First-principles data

Formula & Space group & System & Method & Remark & Result \\
\hline
Al–CH3 bond cleavage in adsorbed Al(CH3) to give adsorbed fragments on Ru(0001) & - & - & r²SCAN+rVV10//rev-vdW-DF2 & the same calculation in rev-vdW-DF2 missed its lab check & activation barrier from the adsorbed reactant 0.79 eV \\
S-substitutional Ag in freestanding ML 2H-MoS2 & - & - & hybrid DFT (HSE06) & such sites, shapes and spins missed their lab check & net spin moment (charge +1) 0.0 μB; distance from the Ag atom to its nearest neighbour, Mo (charge +1) 2.85 Å; Bader charge of the Ag atom (charge +1) 0.20 e; net spin moment (charge 0) 1 μB; distance from the Ag atom to its nearest neighbour, Mo (charge 0) 2.83 Å; Bader charge of the Ag atom (charge 0) 0.19 e \\
clean W(110) & - & reaction CH3O3S* + H2O → MeSO3H + OH* at a full inhibitor layer of methanesulfonic acid (bound by MeSO3H → CH3SO3* + ½ H2; 6.1 per nm²), 1.48 nm² cell & rev-vdW-DF2//r²SCAN+rVV10 & r2SCAN+rVV10 missed its lab check on layers' densities and losses; a higher saddle may lie on the way; a lower path may exist; the top comes before the co-reactant splits & transition-state energy (relative to the separated reactants) 0.67 eV \\
fcc Ir & Fm-3m & diffusion of the Au_{Ir}-Vac_{Ir} complex, path: the lowest for long-range travel & DFT-PBEsol & this method missed its lab check & migration volume (positive if pressure raises the barrier) 3.3 Å³; slope of the migration barrier with tensile biaxial strain in the (111) plane (minimum over orientations) -159 meV/%; slope of the migration barrier with tensile biaxial strain in the (111) plane (maximum over orientations) -81 meV/%; slope of the migration barrier with tensile strain under uniaxial stress along [100] (minimum over orientations) -193 meV/%; slope of the migration barrier with tensile strain under uniaxial stress along [100] (maximum over orientations) 56 meV/% \\
a-InGaZnO (In:Ga:Zn = 1:2:1) & - & O atom (bonded to 1 In, 1 Ga and 2 Zn; 3.14 Å from the defect) at an O vacancy holding one H (charge -1; as H on metal; the missing O was bonded to 1 In, 2 Ga and 1 Zn; nearest metals Zn at 1.8 Å, In at 2.2 Å, Ga at 2.4 Å, Ga at 3.1 Å and Zn at 3.4 Å) & LAK on r²SCAN geometries & such values missed their lab check; a learned potential made the glass; it may ionize in a larger cell; metals trap two of the electrons, and in HSE06 such forms are almost never as stable as charge +1 & quadrupole coupling C_Q of ¹⁷O 2.22 MHz \\
clean Cu(111) & - & Cl atom (in Cl3MoO; bonded to Mo) of reacted MoOCl4 (split into Cl3MoO (on Cu) and Cl (on Cu)), coverage 1.14 per nm² & PBEsol ΔSCF on r²SCAN+rVV10 geometries & not checked against measurements; other products may be lower; a charge-transfer final state, so the main line may lie higher & core-level Cl 2p3/2 binding-energy shift (relative to Cl bonded to Mo in gaseous MoOCl4, after adding the adsorbate-free surface's work function) -3.07 eV \\
zinc-blende SiGe & F-43m & vacancy of Si, an ordered alloy, charge -3, spin 1/2, about C2v symmetry, nucleus: Si with 4 Ge at 2.40 to 2.44 Å, 4.47 Å from the atom with the most spin, mean of 4 alike & DD-PBE0 on HSE06 geometries & - & net spin on the atom (in its Voronoi cell) 0.010 electrons \\
amorphous In-Ga-Zn oxide (In:Ga:Zn = 2:1:1) & - & O atom (neighbours Zn at 1.99 Å (which has 4 O), In at 2.08 Å (5 O), In at 2.08 Å (5 O); 2.75 Å from the defect) at an O vacancy (charge 0; the missing O was bonded to 1 In and 2 Ga; nearest metals Ga at 1.6 Å, Ga at 1.6 Å, In at 2.1 Å, Zn at 3.2 Å and In at 3.2 Å), 1 eV broadening, energy scale calibrated to ZnO's measured peak & LAK with a full core hole on r²SCAN geometries & such values missed their lab check; a learned potential made the glass & onset of the O K-edge absorption (where the cross-section reaches 0.25 Mb) 530.94 eV; centroid of the O K-edge absorption (over 528 to 548 eV) 537.81 eV; peak energy of the O K-edge absorption (1st of 3 peaks) 531.9 eV; peak energy of the O K-edge absorption (2nd of 3 peaks) 535.0 eV; peak energy of the O K-edge absorption (3rd of 3 peaks) 537.4 eV \\